Simulation summary

Compound	Symmetry	Case	Functional	Remark	Result
MgTiPt<sub>2</sub>	Fm-3m, No. 225	(110) surface plane	r2SCAN meta-GGA	-	adsorption energy of whole CH4 in r2SCAN -0.19 eV
CaLu<sub>16</sub>O<sub>24</sub>	R3, No. 146	non-spin-polarized	r2SCAN meta-GGA	-	volume 13.9 Å³/atom
Ni2B	I4/mcm	(001) surface	r2SCAN meta-GGA	on (001), with the saddle 0.51 eV below the gas	barrier to splitting gaseous H2S in r2SCAN 0.00 eV
NaInSb	C2/m	-	r2SCAN meta-GGA	-	energy of formation -0.41 eV/atom
SbTeSe4	P2/m	-	r²SCAN+rVV10	-	net moment 0.00 μB/atom
Bi<sub>7</sub>WSb<sub>24</sub>S<sub>48</sub>	Cm, No. 8	-	r²SCAN+rVV10	the magnetic order is undecided	largest atomic moment 1.51 μB; magnetisation 0.02 T; lead of parallel spins over the best other order -1 meV per magnetic atom
SrNi4O8	R-3m	-	r²SCAN+U+rVV10	-	density 4.55 g/cm³; energy above competing phases 63 meV/atom
Mn(NO3)2	Pa-3	-	r2SCAN meta-GGA	-	largest atomic moment 4.28 μB; magnetisation 0.00 T; lead of parallel spins over the best other order -1 meV per magnetic atom
CaHf3N4	P63/mmc	-	DFT (PBEsol)	-	shear modulus 152 GPa; Young's modulus 371 GPa
Hf<sub>4</sub>PdAu	P4/mmm, No. 123	(001) surface plane	r2SCAN meta-GGA	-	work function 4.64 eV
BaZn<sub>2</sub>O<sub>3</sub>	Immm, No. 71	-	DD-RSH-CAM with spin-orbit coupling	-	theoretical band gap 4.41 eV
TbY<sub>2</sub>Ni	Pnma, No. 62	-	r2SCAN meta-GGA	4f moments left out	net moment 0.17 μB/atom